{"formula": "Si2N2O", "sg": "Cmc21", "case": "B on Si's site next to a vacancy of O, charge 0, spin 1/2, about C1 symmetry, nucleus: B with 3 N at 1.47 to 1.48 Å, part of the defect, 3.75 Å from the atom with the most spin", "xc": "hybrid DFT (HSE06)", "remark": "in a test radical the isotropic part was over 25% off the all-electron value", "principal ¹¹B hyperfine value (smallest in size) [MHz]": -0.97, "principal ¹¹B hyperfine value (middle in size) [MHz]": -0.98, "principal ¹¹B hyperfine value (largest in size) [MHz]": 1.07, "core-polarization part of the isotropic ¹¹B hyperfine coupling [MHz]": 0.23}